Calculated properties

Hg1 Mg3 S2 Se2 (space group R3m) by r2SCAN+D3(BJ) -> ε(0) 8.9
YNiAuZn (space group R3m) by r2SCAN -> E_f -0.51 eV atom⁻¹
Cd1 Mg3 Se8 Zn4 (space group P3m1) by PET-OMAD-S (machine-learned potential) -> c44 15.07 GPa, Hill-averaged Poisson ratio 0.343, polycrystalline longitudinal elastic wave velocity vl 4.140 km/s, vt (polycrystal) 2.022 km/s, elastic-constant Debye temperature TD 233.0 K
Al1 Cu2 S4 Tl1 (space group I-4) by r2SCAN -> directionally averaged hole effective mass (harmonic mean) 0.271 m₀, highest Gamma-point phonon wavenumber of the calculated cell 416.6 1/cm
Au2 Ca2 P1 Sb1 (space group P3m1), external pressure of 4 GPa by vdW-DF-cx -> electronic density of states near the Fermi level (within about 0.2 eV) 0.104 states/eV per atom
As3 Y2 Zr1 (space group I4/mmm) by WC (remark: doubtful: it includes the strain energy of another functional's geometry) -> E_f -1.43 eV atom⁻¹
Al1 As2 B1 (space group R3m), biaxially strained by -1% in the (0001) plane by PBEsol -> strain energy 2.384 meV per atom, mean biaxial stress (tension positive) -1.994 GPa
Ca1 Mg1 O6 Pd2 (space group Amm2) by HSE06 (remark: without LO-TO splitting) -> ω_max(Γ) 717 1/cm